Relaxed structures from a DFT study of Ni on W's site at the ⟨100⟩ edge dislocation in W (Im-3m)

They can include metastable forms and reference structures, such as a clean host or a free molecule. Learned potentials proposed many of the starting structures, and made any amorphous part.

The defect in the dipole's cell (NiW587), relaxed in PBEsol with the first 380 atoms held:
588
Lattice="33.445 0 0 0.0809 31.2054 2.2307 0 0 8.9226" pbc="T T T"
W 2.45 0.112 2.232
W 15.821 0.064 2.232
W 5.795 0.27 2.232
W 12.425 0.322 2.232
W 9.115 0.389 2.233
W 24.232 1.835 2.231
W 20.968 1.888 2.232
W 27.504 1.912 2.231
W 30.802 2.045 2.232
W 17.658 2.068 2.232
W 0.664 2.185 2.232
W 3.999 2.333 2.232
W 14.274 2.309 2.232
W 7.396 2.539 2.232
W 10.779 2.627 2.232
W 22.636 4.068 2.231
W 25.859 4.076 2.231
W 19.402 4.161 2.232
W 29.096 4.163 2.231
W 16.137 4.323 2.232
W 32.348 4.284 2.231
W 2.171 4.414 2.232
W 12.809 4.541 2.233
W 5.481 4.56 2.232
W 8.957 4.834 2.232
W 21.084 6.326 2.231
W 24.266 6.288 2.231
W 27.449 6.329 2.231
W 17.896 6.437 2.232
W 30.641 6.422 2.231
W 0.392 6.541 2.232
W 14.69 6.59 2.232
W 3.595 6.667 2.232
W 11.393 6.681 2.233
W 6.807 6.814 2.232
W 22.718 8.534 2.231
W 25.854 8.534 2.232
W 19.59 8.608 2.232
W 28.993 8.598 2.231
W 16.487 8.743 2.232
W 32.126 8.707 2.232
W 1.792 8.837 2.232
W 13.454 8.913 2.232
W 4.85 8.987 2.232
W 7.802 9.185 2.233
W 10.563 9.183 2.232
W 21.205 10.814 2.231
W 24.3 10.77 2.231
W 27.401 10.803 2.231
W 18.135 10.932 2.232
W 30.495 10.9 2.231
W 0.12 11.032 2.232
W 15.109 11.109 2.232
W 3.159 11.185 2.232
W 12.132 11.34 2.232
W 6.156 11.366 2.233
W 9.147 11.52 2.232
W 31.969 13.237 2.232
W 1.557 13.392 2.232
W 13.679 13.516 2.232
W 4.576 13.559 2.232
W 7.603 13.698 2.233
W 10.657 13.694 2.232
W 33.437 15.603 2.232
W 3.022 15.76 2.233
W 6.063 15.893 2.233
W 9.124 15.944 2.233
W 12.184 15.875 2.233
W 1.46 17.969 2.232
W 4.512 18.101 2.233
W 7.584 18.179 2.233
W 10.661 18.172 2.233
W 2.935 20.306 2.233
W 6.028 20.403 2.233
W 9.13 20.437 2.233
W 1.303 22.499 2.233
W 4.436 22.608 2.233
W 7.576 22.673 2.232
W 10.712 22.672 2.233
W 2.789 24.784 2.233
W 5.981 24.877 2.233
W 9.164 24.918 2.233
W 1.082 26.922 2.233
W 4.334 27.044 2.233
W 7.571 27.131 2.233
W 10.794 27.138 2.233
W 32.765 29.021 2.232
W 2.628 29.161 2.232
W 5.926 29.295 2.233
W 12.462 29.318 2.232
W 9.198 29.371 2.233
W 30.98 31.095 2.232
W 0.782 0.036 4.463
W 4.119 0.189 4.463
W 14.101 0.205 4.463
W 7.46 0.346 4.463
W 10.766 0.388 4.463
W 22.601 1.844 4.462
W 25.863 1.861 4.462
W 19.317 1.969 4.462
W 29.15 1.976 4.462
W 32.454 2.115 4.462
W 15.971 2.182 4.463
W 2.324 2.257 4.463
W 5.684 2.424 4.463
W 12.457 2.529 4.462
W 9.075 2.605 4.463
W 21.022 4.102 4.462
W 24.245 4.059 4.462
W 27.475 4.113 4.462
W 17.77 4.238 4.462
W 30.719 4.221 4.462
W 0.532 4.348 4.462
W 14.488 4.428 4.463
W 3.808 4.481 4.462
W 7.179 4.674 4.463
W 10.594 4.912 4.462
W 22.674 6.297 4.462
W 25.855 6.3 4.462
W 19.489 6.374 4.462
W 29.042 6.37 4.462
W 16.29 6.512 4.463
W 32.237 6.48 4.462
W 1.988 6.603 4.462
W 5.187 6.731 4.463
W 13.061 6.655 4.463
W 8.479 6.904 4.462
W 24.284 8.525 4.462
W 21.151 8.563 4.462
W 27.423 8.559 4.462
W 30.56 8.65 4.462
W 18.032 8.67 4.462
W 0.24 8.77 4.463
W 14.951 8.826 4.463
W 3.329 8.908 4.463
W 11.968 9.009 4.462
W 6.335 9.067 4.464
W 9.197 9.36 4.463
W 22.75 10.782 4.462
W 25.85 10.777 4.462
W 28.95 10.845 4.462
W 19.666 10.865 4.462
W 16.614 11.014 4.463
W 32.033 10.962 4.462
W 1.644 11.107 4.463
W 13.614 11.212 4.463
W 4.661 11.273 4.463
W 7.637 11.475 4.463
W 10.658 11.481 4.463
W 30.446 13.166 4.462
W 0.043 13.313 4.463
W 15.179 13.408 4.463
W 3.068 13.475 4.463
W 6.085 13.639 4.463
W 12.176 13.619 4.463
W 9.13 13.722 4.463
W 31.923 15.524 4.463
W 1.507 15.683 4.463
W 4.54 15.831 4.463
W 7.59 15.933 4.464
W 10.656 15.926 4.463
W 33.387 17.894 4.463
W 2.984 18.04 4.463
W 12.194 18.133 4.463
W 6.046 18.15 4.464
W 9.123 18.187 4.464
W 1.396 20.244 4.463
W 4.48 20.361 4.463
W 7.579 20.429 4.463
W 10.68 20.424 4.464
W 2.869 22.557 4.463
W 6.007 22.647 4.463
W 9.146 22.681 4.463
W 1.193 24.726 4.463
W 4.387 24.836 4.464
W 7.574 24.906 4.463
W 10.756 24.91 4.463
W 32.898 26.858 4.463
W 2.711 26.986 4.463
W 5.955 27.093 4.463
W 9.185 27.148 4.463
W 12.408 27.104 4.463
W 31.105 28.95 4.463
W 0.975 29.091 4.463
W 4.28 29.231 4.463
W 14.113 29.237 4.463
W 7.566 29.345 4.463
W 10.829 29.363 4.463
W 29.31 31.017 4.463
W 32.647 31.17 4.463
W 2.45 0.112 6.693
W 15.821 0.064 6.694
W 5.795 0.27 6.694
W 12.425 0.322 6.694
W 9.115 0.389 6.694
W 24.232 1.835 6.693
W 20.968 1.888 6.693
W 27.504 1.912 6.693
W 30.802 2.045 6.693
W 17.658 2.068 6.693
W 0.664 2.185 6.693
W 3.999 2.333 6.693
W 14.274 2.309 6.694
W 7.396 2.539 6.694
W 10.779 2.627 6.694
W 22.636 4.068 6.693
W 25.859 4.076 6.693
W 19.402 4.161 6.693
W 29.096 4.163 6.693
W 16.137 4.323 6.693
W 32.348 4.284 6.693
W 2.171 4.414 6.693
W 12.809 4.541 6.694
W 5.481 4.56 6.694
W 8.957 4.834 6.694
W 21.084 6.326 6.693
W 24.266 6.288 6.693
W 27.449 6.329 6.693
W 17.896 6.437 6.693
W 30.641 6.422 6.693
W 0.392 6.541 6.693
W 14.69 6.59 6.693
W 3.595 6.667 6.693
W 11.393 6.681 6.694
W 6.807 6.814 6.693
W 22.718 8.534 6.693
W 25.854 8.534 6.693
W 19.59 8.608 6.693
W 28.993 8.598 6.693
W 16.487 8.743 6.693
W 32.126 8.707 6.693
W 1.792 8.837 6.693
W 13.454 8.913 6.693
W 4.85 8.987 6.694
W 7.802 9.185 6.694
W 10.563 9.183 6.694
W 21.205 10.814 6.693
W 24.3 10.77 6.692
W 27.401 10.803 6.693
W 18.135 10.932 6.693
W 30.495 10.9 6.693
W 0.12 11.032 6.693
W 15.109 11.109 6.693
W 3.159 11.185 6.693
W 12.132 11.34 6.693
W 6.156 11.366 6.694
W 9.147 11.52 6.694
W 31.969 13.237 6.693
W 1.557 13.392 6.693
W 13.679 13.516 6.694
W 4.576 13.559 6.694
W 7.603 13.698 6.694
W 10.657 13.694 6.694
W 33.437 15.603 6.694
W 3.022 15.76 6.694
W 6.063 15.893 6.694
W 9.124 15.944 6.694
W 12.184 15.875 6.694
W 1.46 17.969 6.694
W 4.512 18.101 6.694
W 7.584 18.179 6.694
W 10.661 18.172 6.694
W 2.935 20.306 6.694
W 6.028 20.403 6.694
W 9.13 20.437 6.694
W 1.303 22.499 6.694
W 4.436 22.608 6.694
W 7.576 22.673 6.694
W 10.712 22.672 6.694
W 2.789 24.784 6.694
W 5.981 24.877 6.694
W 9.164 24.918 6.694
W 1.082 26.922 6.694
W 4.334 27.044 6.694
W 7.571 27.131 6.694
W 10.794 27.138 6.694
W 32.765 29.021 6.693
W 2.628 29.161 6.694
W 5.926 29.295 6.694
W 12.462 29.318 6.694
W 9.198 29.371 6.694
W 30.98 31.095 6.693
W 0.782 0.036 8.924
W 4.119 0.189 8.924
W 14.101 0.205 8.925
W 7.46 0.346 8.925
W 10.766 0.388 8.925
W 22.601 1.844 8.924
W 25.863 1.861 8.924
W 19.317 1.969 8.924
W 29.15 1.976 8.924
W 32.454 2.115 8.924
W 15.971 2.182 8.924
W 2.324 2.257 8.924
W 5.684 2.424 8.925
W 12.457 2.529 8.924
W 9.075 2.605 8.925
W 21.022 4.102 8.924
W 24.245 4.059 8.924
W 27.475 4.113 8.924
W 17.77 4.238 8.924
W 30.719 4.221 8.924
W 0.532 4.348 8.924
W 14.488 4.428 8.925
W 3.808 4.481 8.924
W 7.179 4.674 8.924
W 10.594 4.912 8.924
W 22.674 6.297 8.924
W 25.855 6.3 8.924
W 19.489 6.374 8.924
W 29.042 6.37 8.923
W 16.29 6.512 8.924
W 32.237 6.48 8.924
W 1.988 6.603 8.924
W 5.187 6.731 8.925
W 13.061 6.655 8.925
W 8.479 6.904 8.924
W 24.284 8.525 8.924
W 21.151 8.563 8.924
W 27.423 8.559 8.924
W 30.56 8.65 8.924
W 18.032 8.67 8.924
W 0.24 8.77 8.924
W 14.951 8.826 8.924
W 3.329 8.908 8.924
W 11.968 9.009 8.924
W 6.335 9.067 8.925
W 9.196 9.36 8.925
W 22.75 10.782 8.924
W 25.85 10.777 8.924
W 28.95 10.845 8.924
W 19.666 10.865 8.924
W 16.614 11.014 8.925
W 32.033 10.962 8.924
W 1.644 11.107 8.925
W 13.614 11.212 8.924
W 4.661 11.273 8.925
W 7.637 11.475 8.925
W 10.658 11.481 8.925
W 30.446 13.166 8.924
W 0.043 13.313 8.925
W 15.179 13.408 8.924
W 3.068 13.475 8.924
W 6.085 13.639 8.925
W 12.176 13.619 8.925
W 9.13 13.722 8.925
W 31.923 15.524 8.924
W 1.507 15.683 8.924
W 4.54 15.831 8.924
W 7.59 15.933 8.924
W 10.656 15.926 8.924
W 33.387 17.894 8.923
W 2.984 18.04 8.924
W 12.194 18.133 8.924
W 6.046 18.15 8.924
W 9.123 18.187 8.924
W 1.396 20.244 8.924
W 4.48 20.361 8.924
W 7.579 20.429 8.924
W 10.68 20.424 8.924
W 2.869 22.557 8.924
W 6.007 22.647 8.924
W 9.146 22.681 8.924
W 1.193 24.726 8.924
W 4.387 24.836 8.924
W 7.574 24.906 8.924
W 10.756 24.91 8.924
W 32.898 26.858 8.924
W 2.711 26.986 8.924
W 5.955 27.093 8.924
W 9.185 27.148 8.924
W 12.408 27.104 8.924
W 31.105 28.95 8.924
W 0.975 29.091 8.924
W 4.28 29.231 8.924
W 14.113 29.237 8.924
W 7.566 29.345 8.924
W 10.829 29.363 8.924
W 29.31 31.017 8.923
W 32.647 31.17 8.924
W 22.773 13.034 2.231
W 25.849 13.032 2.231
W 19.711 13.129 2.232
W 28.917 13.112 2.231
W 16.681 13.301 2.232
W 21.248 15.322 2.231
W 24.311 15.265 2.231
W 27.367 15.328 2.231
W 18.217 15.493 2.232
W 30.405 15.456 2.232
W 15.207 15.701 2.232
W 22.778 17.5 2.231
W 25.823 17.528 2.231
W 19.745 17.661 2.231
W 28.841 17.669 2.232
W 31.865 17.822 2.232
W 16.746 17.896 2.232
W 13.72 18.074 2.232
W 24.269 19.724 2.231
W 21.289 19.803 2.231
W 27.232 19.888 2.231
W 30.245 20.037 2.232
W 18.321 20.088 2.232
W 33.3 20.178 2.232
W 15.297 20.277 2.232
W 12.226 20.396 2.232
Ni 22.747 21.809 2.232
W 25.47 22.115 2.231
W 28.513 22.242 2.232
W 20.065 22.25 2.231
W 31.613 22.372 2.232
W 16.976 22.457 2.231
W 13.851 22.601 2.232
W 22.218 24.271 2.229
W 26.589 24.433 2.232
W 29.825 24.54 2.232
W 18.787 24.589 2.231
W 33.034 24.664 2.232
W 15.559 24.767 2.232
W 12.353 24.882 2.232
W 24.186 26.279 2.231
W 20.787 26.56 2.232
W 27.971 26.649 2.232
W 31.259 26.79 2.232
W 17.343 26.864 2.232
W 14.043 27.043 2.232
W 22.622 28.625 2.232
W 25.988 28.63 2.231
W 19.218 28.859 2.232
W 29.437 28.877 2.232
W 15.792 29.128 2.232
W 24.311 30.81 2.232
W 20.997 30.904 2.232
W 27.624 30.926 2.232
W 17.617 31.13 2.232
W 22.77 19.716 4.444
W 24.135 21.958 4.418
W 24.311 13.021 4.461
W 21.239 13.07 4.462
W 27.385 13.064 4.462
W 18.192 13.207 4.462
W 22.779 15.278 4.463
W 25.842 15.283 4.462
W 19.729 15.396 4.462
W 28.888 15.388 4.462
W 16.711 15.598 4.463
W 13.698 15.797 4.463
W 24.3 17.497 4.461
W 21.255 17.567 4.463
W 27.331 17.597 4.461
W 30.352 17.745 4.462
W 18.248 17.786 4.461
W 15.238 17.995 4.462
W 25.755 19.787 4.458
W 19.814 19.96 4.456
W 28.74 19.958 4.46
W 31.771 20.106 4.462
W 16.817 20.188 4.46
W 13.766 20.344 4.463
W 21.476 22.13 4.467
W 27.023 22.17 4.457
W 30.069 22.307 4.462
W 18.503 22.363 4.459
W 33.179 22.437 4.462
W 15.412 22.538 4.463
W 12.285 22.646 4.462
W 24.933 24.408 4.486
W 20.42 24.481 4.451
W 28.223 24.483 4.462
W 31.435 24.601 4.463
W 17.175 24.688 4.461
W 13.954 24.835 4.462
W 22.553 26.406 4.462
W 26.295 26.57 4.463
W 19.028 26.75 4.457
W 29.627 26.727 4.462
W 15.686 26.963 4.461
W 24.317 28.568 4.462
W 20.934 28.722 4.458
W 27.756 28.789 4.46
W 17.489 29.008 4.461
W 22.659 30.835 4.462
W 25.962 30.847 4.462
W 19.319 31.008 4.46
W 22.773 13.033 6.693
W 25.849 13.032 6.693
W 19.711 13.129 6.693
W 28.918 13.111 6.693
W 16.682 13.3 6.693
W 21.249 15.323 6.693
W 24.31 15.266 6.692
W 27.366 15.329 6.692
W 18.218 15.494 6.693
W 30.405 15.455 6.693
W 15.208 15.7 6.693
W 22.775 17.512 6.693
W 25.822 17.53 6.692
W 19.746 17.667 6.693
W 28.841 17.669 6.693
W 31.865 17.821 6.693
W 16.744 17.896 6.693
W 13.719 18.074 6.693
W 24.277 19.705 6.693
W 21.285 19.816 6.693
W 27.242 19.878 6.692
W 30.25 20.033 6.693
W 18.32 20.083 6.693
W 33.302 20.177 6.693
W 15.297 20.274 6.693
W 12.226 20.395 6.693
W 22.843 21.911 6.693
W 25.581 22.088 6.692
W 28.549 22.235 6.693
W 19.967 22.261 6.693
W 31.623 22.371 6.693
W 16.947 22.457 6.693
W 13.846 22.602 6.694
W 22.047 24.383 6.692
W 26.608 24.437 6.694
W 29.827 24.541 6.694
W 18.772 24.601 6.693
W 33.034 24.664 6.694
W 15.557 24.77 6.693
W 12.353 24.882 6.694
W 24.179 26.286 6.692
W 20.721 26.614 6.693
W 27.976 26.657 6.693
W 31.26 26.792 6.693
W 17.335 26.871 6.693
W 14.042 27.045 6.693
W 22.616 28.629 6.694
W 25.991 28.63 6.692
W 19.195 28.879 6.693
W 29.438 28.878 6.693
W 15.789 29.13 6.693
W 24.312 30.81 6.693
W 20.996 30.905 6.693
W 27.624 30.926 6.693
W 17.613 31.133 6.693
W 24.311 13.021 8.924
W 21.239 13.071 8.924
W 27.385 13.064 8.923
W 18.192 13.207 8.924
W 22.779 15.278 8.923
W 25.842 15.283 8.923
W 19.729 15.396 8.924
W 28.888 15.388 8.923
W 16.711 15.597 8.923
W 13.698 15.797 8.924
W 24.301 17.497 8.924
W 21.255 17.567 8.922
W 27.331 17.597 8.924
W 30.352 17.745 8.924
W 18.248 17.786 8.924
W 15.237 17.995 8.924
W 22.77 19.716 8.941
W 25.755 19.788 8.927
W 19.814 19.96 8.929
W 28.74 19.958 8.926
W 31.771 20.106 8.924
W 16.817 20.188 8.925
W 13.766 20.344 8.924
W 21.475 22.129 8.919
W 27.022 22.17 8.928
W 30.069 22.307 8.924
W 18.502 22.363 8.926
W 33.179 22.437 8.925
W 15.412 22.539 8.924
W 12.284 22.646 8.925
W 24.933 24.409 8.903
W 20.42 24.481 8.934
W 28.223 24.483 8.925
W 31.435 24.601 8.924
W 17.175 24.687 8.925
W 13.954 24.835 8.924
W 22.553 26.405 8.926
W 26.295 26.57 8.924
W 19.028 26.75 8.929
W 29.627 26.727 8.924
W 15.687 26.963 8.925
W 24.317 28.568 8.924
W 20.934 28.722 8.928
W 27.755 28.789 8.926
W 17.49 29.008 8.926
W 22.659 30.835 8.924
W 25.962 30.847 8.923
W 19.319 31.008 8.926
W 24.134 21.958 8.967
